Computed values

MgCaP2Se6 (R3, No. 146), nanosheet, 1-layer slab / r2SCAN+D3(BJ) / cleavage energy 0.26 J/m2